transition-state theory on rev-vdW-DF2//r2SCAN+rVV10 predicts that the reaction O-InEt2* + H2O → O-InEt(OH)* + C2H6 (co-reactant's ligand exchange; following O-H* + InEt3 → O-InEt2* + C2H6; the grafted In is bonded to one O and one OH of the surface) on α-cristobalite SiO₂(101) with a single-silanol surface concentration of 4.9 × 10¹⁴ cm⁻² (1.63 nm² cell) (remark: r2SCAN+rVV10 missed its lab check on barriers) has a base-10 log of the elementary-step rate constant, in s⁻¹, from the adsorbed initial state at 300 °C of 4.1 and a base-10 log of the elementary-step rate constant, in s⁻¹, from the adsorbed initial state at 400 °C of 5.3. transition-state theory on RPBE//r2SCAN+rVV10 gives the reaction N-H* + Mn(EtCp)2 → N-Mn(EtCp)* + EtCpH (first ligand exchange) on β-Si₃N₄(0001) terminated with 6.0 NH₂ and 6.0 NH groups per nm² (1.50 nm² cell) (remark: r2SCAN+rVV10 missed its lab check on barriers; a higher saddle may lie on the way; a spin crossing wasn't calculated) a log10[k(100 °C)/s⁻¹], starting from the adsorbed state of -15.6, a log10[k(200 °C)/s⁻¹], starting from the adsorbed state of -9.4, a log10[k(300 °C)/s⁻¹], starting from the adsorbed state of -5.4 and a log10[k(400 °C)/s⁻¹], starting from the adsorbed state of -2.5.